First-principles data

r2SCAN+rVV10 run on aluminum adatom on a free-standing trigonal-prismatic (2H) MoTe2 monolayer (remark: not checked against measurements) finished: binding energy of the free neutral atom to the sheet (positive if bound) = 1.47 eV
rev-vdW-DF2 run on F adatom on the Se side of free-standing monolayer Janus 2H-MoSSe (remark: not checked against measurements) finished: binding energy of the free neutral atom to the sheet (positive if bound) = 1.91 eV
rev-vdW-DF2 run on interstitial N atom located within the sheet of suspended monolayer MoSi2N4 (remark: the same atoms are lower as another defect; not checked against measurements) finished: binding energy of the free neutral atom to the sheet (positive if bound) = -0.42 eV
r2SCAN+rVV10 run on titanium adatom on a free-standing trigonal-prismatic (2H) WTe2 monolayer (remark: the same atoms are lower as another defect; not checked against measurements) finished: binding energy of the free neutral atom to the sheet (positive if bound) = 2.61 eV
HSE run on F atom adsorbed on the surface of a freestanding 1T-SnS2 monolayer (remark: the same atoms are lower as another defect; not checked against measurements) finished: binding energy of the free neutral atom to the sheet (positive if bound) = 1.29 eV
r2SCAN+rVV10 run on Se interstitial defect inside an unsupported 2H-WSe2 monolayer with 4% in-plane biaxial tensile strain (remark: the same atoms are lower as another defect; not checked against measurements) finished: binding energy of the free neutral atom to the sheet (positive if bound) = -1.26 eV
HSE run on F atom adsorbed on the surface of a freestanding 1T-ZrS2 monolayer (remark: depends on the cell's size; not checked against measurements) finished: binding energy of the free neutral atom to the sheet (positive if bound) = 2.02 eV
r2SCAN+rVV10 run on aluminum adatom on a free-standing trigonal-prismatic (2H) MoS2 monolayer (remark: depends on the cell's size; a carrier spreads over the cell; not checked against measurements) finished: binding energy of the free neutral atom to the sheet (positive if bound) = 1.67 eV
rev-vdW-DF2 run on hydrogen adatom on a single layer of GaSe in vacuum, with no substrate (remark: the same atoms are lower as another defect; not checked against measurements) finished: binding energy of the free neutral atom to the sheet (positive if bound) = 0.61 eV
r2SCAN+rVV10 run on Ni_ad on free-standing ML h-BN (remark: not checked against measurements) finished: binding energy of the free neutral atom to the sheet (positive if bound) = 0.66 eV
rev-vdW-DF2 run on an adatom of Au on free-standing monolayer 2H-WS2 (remark: not checked against measurements) finished: binding energy of the free neutral atom to the sheet (positive if bound) = 0.83 eV
rev-vdW-DF2 run on an adatom of Sn on free-standing monolayer SnS (puckered) (remark: not checked against measurements) finished: binding energy of the free neutral atom to the sheet (positive if bound) = 1.72 eV
r2SCAN+rVV10 run on Ge adatom on free-standing monolayer GeSe (puckered) (remark: the same atoms are lower as another defect; not checked against measurements) finished: binding energy of the free neutral atom to the sheet (positive if bound) = 2.41 eV
rev-vdW-DF2 run on Ti adatom on free-standing penta-PdS2 monolayer (remark: not checked against measurements) finished: binding energy of the free neutral atom to the sheet (positive if bound) = 6.58 eV
r2SCAN+rVV10 run on interstitial H inside the layer in free-standing monolayer 2H-MoSe2 (remark: not checked against measurements) finished: binding energy of the free neutral atom to the sheet (positive if bound) = 1.07 eV
rev-vdW-DF2 run on F adatom on freestanding monolayer buckled arsenene (remark: not checked against measurements) finished: binding energy of the free neutral atom to the sheet (positive if bound) = 2.99 eV